Calculated properties

According to r2SCAN with semicore states, an In atom (bonded to 5 O at 2.07 to 2.21 Å) in non-crystalline InGaZnO4 (defect-free, quenched sample 1) (remark: such values missed their lab check, which had only other elements; a learned potential made the glass; the sign means little, as η is near 1) has a C_Q (e²qQ/h) of ¹¹⁵In of 192 MHz.